DFT results

We ran HSE on rhombohedral Be2Cd2S3Se (space group R3m) and found that its calculated electronic band gap is 2.65 eV.
When monoclinic ScIn2Cu3O6 (space group C2/m) (keeping the Cu3In2AlO6 lattice) is calculated with GGA-PBEsol, the calculated electronic band gap is 1.32 eV.
We ran DD-r²SCANH on MgZnO2 (space group P-4m2) (at 5 GPa) and found that its calculated electronic band gap is 5.02 eV. In the lab, Mg0.5Zn0.5O (alloy) shows a band gap of 4.5 eV (film, metastable solid solution).
We ran HSE on KNa2P (space group Fm-3m) and found that its calculated electronic band gap is 1.71 eV.
When rhombohedral Sn2AlLiO6 (space group R3) is calculated with LDA, the calculated electronic band gap is 2.56 eV.
We ran PBEsol+DMFT on WTiSe3Te (space group P3m1) and found that its calculated electronic band gap is 0.00 eV.
When Ba2MgF6 (space group P-3m1) is calculated with HSE, the calculated electronic band gap is 9.57 eV.
We ran PBEsol+DMFT on Y3LuCo4C4 (space group I-42m) and found that its calculated electronic band gap is 0.00 eV.
When orthorhombic Ge3SnO8 (space group Pmmm) is calculated with HSE, the calculated electronic band gap is 3.08 eV.
When hexagonal tungsten disilicide (space group P6_422) (keeping the MnSi2 lattice) is calculated with GGA-PBEsol, the calculated electronic band gap is 0.00 eV. Measurements on WSi2 (hexagonal, P6222) find a band gap of 0.4 eV (film, thermal gap from intrinsic region above 800 K, metastable phase, sheet resistivity vs temperature).
When NaAgLiSb (space group P63mc) (-0.5% biaxial strain in the (0001) plane) is calculated with WC, the calculated electronic band gap is 0.00 eV.
When tetragonal Be2Li2PSb (space group P4mm) (keeping the Li2Be2PAs lattice) is calculated with M06-2X, the calculated electronic band gap is 2.87 eV.
When hexagonal SnTa4C2P (space group P-6m2) is calculated with GGA-PBEsol, the calculated electronic band gap is 0.00 eV.
When NbCd3 (space group Pm-3m) is calculated with HSE, the calculated electronic band gap is 0.00 eV.
When rhombohedral SnLa2CaO6 (space group R3) is calculated with r²SCAN, the calculated electronic band gap is 4.60 eV.
When orthorhombic lithium stannate (space group Cmmm) is calculated with SCAN0, the calculated electronic band gap is 5.23 eV.
We ran DD-r²SCANH on tetragonal InAgCl4 (space group I-4) (under 3 GPa) and found that its calculated electronic band gap is 5.13 eV.
We ran rSCAN on monoclinic CdSnGeZnO4 (space group Pm) and found that its calculated electronic band gap is 1.18 eV.
We ran HISS on NiAs-type PtSn (space group P63/mmc) and found that its calculated electronic band gap is 0.00 eV. As measured, PtSn (P63/mmc) has a band gap of 0 eV (B8_1, a metal, no gap).
When Rb2TeO4 (space group I4/mmm) is calculated with r²SCAN0, the calculated electronic band gap is 3.92 eV.
We ran HSE on monoclinic ZnSn2BeTe4 (space group C2/m) and found that its calculated electronic band gap is 0.00 eV.
We ran HSE03 on rhombohedral SnCuAu2 (space group R3m) and found that its calculated electronic band gap is 0.00 eV.
We ran HSE on tetragonal ZnCuY2As2O2 (space group P-4m2) (+2.4% isotropic strain within the (110) plane) and found that its calculated electronic band gap is 0.00 eV.
We ran optPBE-vdW on CaZn3Al (space group I4mm) and found that its calculated electronic band gap is 0.00 eV.